Simulation summary

the reaction CHCHCHCC* → CCHCHCC* + H* on Ru(10-11) was studied in harmonic transition-state theory on optB88-vdW//rev-vdW-DF2 (remark: the same calculation in rev-vdW-DF2 missed its lab check on barriers), where its log10 of the forward rate coefficient in s⁻¹ at 200 °C equals 8.9, its log10 of the forward rate coefficient in s⁻¹ at 300 °C equals 9.7, its log10 of the forward rate coefficient in s⁻¹ at 400 °C equals 10.3 and its log10 of the backward rate constant in site⁻¹ s⁻¹ at 300 °C and unit coverages equals 6.1.
the Cl-transfer step from adsorbed Mo(CH<sub>3</sub>)Cl<sub>2</sub> to the Mo(110) surface, Mo(CH<sub>3</sub>)Cl<sub>2</sub>* → Mo(CH<sub>3</sub>)Cl* + Cl* was studied in harmonic transition-state theory on optB88-vdW//rev-vdW-DF2 (remark: the same calculation in rev-vdW-DF2 missed its lab check on barriers), where its log10 of the forward rate coefficient in s⁻¹ at 200 °C equals 12.0, its log10 of the forward rate coefficient in s⁻¹ at 300 °C equals 12.2, its log10 of the forward rate coefficient in s⁻¹ at 400 °C equals 12.3 and its log10 of the backward rate constant in site⁻¹ s⁻¹ at 300 °C and unit coverages equals 4.7.